Ta$_5$NbMn$_4$ (space group P4/mmm, #123) by r2SCAN => calculated band gap with spin-orbit coupling 0.00 eV